Calculated properties

solid C6H18AsCl2NSi2 (SMILES C[Si](C)(C)N([As](Cl)Cl)[Si](C)(C)C), molecular crystal, space group P-1, 2 formula units per primitive cell / rev-vdW-DF2 / average length of the As–Cl bonds 2.283 Å / average length of the As–N bonds 1.826 Å / average length of the Si–N bonds 1.791 Å / average length of the Si–C bonds 1.878 Å / minimum intermolecular As–Cl distance 3.37 Å / minimum intermolecular Cl–H distance 2.69 Å